DFT results

Calculations on MnO3Zr in R-3 with derived from the RPA on the spins' coupling (on r2SCAN+U's orbitals) yield an E_FM − E_AFM for the lowest antiparallel configuration (RPA) of 10 meV per magnetic atom.
With r2SCAN+U, we obtain for O9Pb2V3 in Cc a volumetric mass density of 6.17 g/cm^3 and an energy above the lowest-energy combination of other phases of 5 meV per atom.
Calculations on Al2O7Si2 in C2/c with a fit to the RPA's screening (on r2SCAN's bands) yield a screening wave vector of 1.44 Å⁻¹.
Calculations on the (021) face of As3BaCo5 in Cmcm with r2SCAN meta-GGA yield an E_vac − E_F of 3.10 eV.
Calculations on Bi2O6Sr3 in I4/mmm with r2SCAN meta-GGA yield a total magnetic moment per atom of 0.00 μB/atom.
Calculations on AgIBr4 in C2/c with HSE06 hybrid DFT yield an average volume per atom of 40.4 Å^3/atom.
With r2SCAN meta-GGA, we obtain for Ga2GeS in I-42d a bulk modulus B of 65 GPa.
With the RPA on formation and cohesion (on r2SCAN's orbitals), we obtain for Rh3Tc in P6_3/mmc a cohesive energy E_coh from ACFDT-RPA of 6.08 eV atom⁻¹ and an ACFDT-RPA formation energy of -0.111 eV atom⁻¹.